Computed values

DFT (r2SCAN) run on ordered ScTe0.5Se0.5(11-20) surface (P-6m2), film 7.7 angstroms in thickness finished: D(E) averaged from about 0.2 eV below to about 0.2 eV above E_F = 0.756 states/eV per atom
MACE-MPA-0 (machine-learned potential) run on Mg3SiO (Imma) (remark: doubtful) finished: V/N = 15 Å^3/atom
DFT (LDA) run on HfTi2Se6 (P-31m), two-dimensional (2D) nanosheet, 2 ML (remark: doubtful) finished: workfunction = 5.6 eV
DFT (r2SCAN) run on Ag2Cu7Al3(010) surface (Imm2), film 5.5 angstroms in thickness finished: surface energy per unit area = 1.8 J m⁻²
MACE-MPA-0 (machine-learned potential) run on Pb6STeSe4 (Cm) finished: V/N = 31 Å^3/atom
DFT (r2SCAN) run on Cd5S2Se2Te (Cm) finished: electron band mass = 0.11 mₑ
DFT (LDA) run on TiAuAl (F-43m), (110) surface, 6.4 Å film (remark: doubtful: it includes the strain energy of another functional's geometry) finished: surface energy per unit area = 2.2 J m⁻²
M06-SX run on Cs2SnBrCl3I2 (Fmm2) finished: hole eff. mass (directional harmonic avg.) = 1.051 mₑ
hybrid DFT (HSE06) run on PtNi8(100) surface (I4/mmm), film 11.2 angstroms in thickness (remark: doubtful: the cells may be in different spin or electronic states, so their differences needn't come from the stated change) finished: net magnetization = 0.8 μB/atom
BEEF-vdW run on CoPtNi3Al5 (P4mm), Ga(Al) defect (site 5 of 5), on 1 of 20 sublattice sites finished: D(E) averaged from about 0.4 eV below to about 0.4 eV above E_F = 0.462 states/eV per atom
hybrid DFT (HSE06) run on La2ZrO5 (Cmcm), Ca substituting for La, 1 in 8 finished: cell length a = 4.207 Å, b-axis length = 11.93 Å, length of lattice vector c = 11.13 Å, average of the 6 shortest interatomic distances from the doping site = 2.380 Å, relative change in mean atomic volume = -0.725 %
DFT (r2SCAN) run on Ti2PtCuAl2 (P-6m2), (11-20) surface, 6.5 Å film finished: workfunction = 4.7 eV
DFT (r2SCAN) run on CuAl2O4 (I41/amd) finished: D(E) averaged from about 0.4 eV below to about 0.4 eV above E_F = 0.386 states/eV per atom, spin polarisation in the vicinity of the Fermi level = -97.53 %, maximum local spin moment = 0.673 Bohr magnetons
PET-OMat-S (machine-learned potential) run on YScCS (P63mc) finished: shear modulus (VRH average) = 77.60 GPa, VRH Young's modulus = 188.8 GPa, C11 = 210.8 GPa, C12 = 63.52 GPa, C13 = 53.00 GPa, C33 = 237.9 GPa
PET-OMAD-S (machine-learned potential) run on PbHgSn2Se4 (Cccm) finished: shear modulus (VRH average) = 16.69 GPa, VRH Young's modulus = 45.62 GPa, maximum zone-centre phonon frequency ω_max of the modelled cell = 148.0 cm-1, VRH Poisson's ratio = 0.367, isotropic aggregate V_P = 3.207 km s⁻¹, S-wave velocity of the polycrystalline material = 1.472 km s⁻¹
optB88-vdW run on Pd12In3Sn (P4/mmm), neutral v(In) defect (site 1 of 2), relative to the pure elements, supercell of 32 atoms (remark: doubtful: it includes the strain energy of another functional's geometry) finished: E_form = 2.8 eV
DFT (PBEsol) run on MgZrSb2(10-10) surface (P-3m1), film 14.1 angstroms in thickness finished: D(E) averaged from about 0.2 eV below to about 0.2 eV above E_F = 0.357 states/eV per atom
DFT (PBEsol) run on LaCoNiAs2 (I-4m2) finished: C13 = 93.73 GPa, C33 = 115.1 GPa, C44 = 58.82 GPa, maximum local spin moment = 0.542 Bohr magnetons, VRH Poisson's ratio = 0.330, isotropic aggregate V_P = 4.588 km s⁻¹
DFT (r2SCAN) run on ScIrCoIn(110) surface (F-43m), film 4.4 angstroms in thickness finished: spin polarisation in the vicinity of the Fermi level = -49.20 %, maximum local spin moment = 1.705 Bohr magnetons
rev-vdW-DF2 run on Hf5MoN6 (P-62m) (remark: doubtful: it includes the strain energy of another functional's geometry) finished: formation energy from the elements = -1.8 eV per atom
r2SCAN+rVV10 run on W2O3IBr3 (Cm) finished: density = 6.145 g/cc, mean NN distance = 2.189 Å, cell length a = 15.03 Å, b-axis length = 7.408 Å, length of lattice vector c = 9.000 Å, lattice parameter β (conventional cell) = 122.4 degrees
r2SCAN+SOC run on BaScP(101) surface (P4/nmm), film 7.8 angstroms in thickness finished: D(E) averaged from about 0.2 eV below to about 0.2 eV above E_F = 1.236 states/eV per atom
AM05 run on Pd7CuAs2 (I4/mmm), Ge(As) defect, on 1 of 6 sublattice sites (remark: doubtful: it includes the strain energy of another functional's geometry) finished: substitution energy = -0.3 eV
DFT (r2SCAN) run on Nb3Ru (Immm) finished: formation energy from the elements = -0.2 eV per atom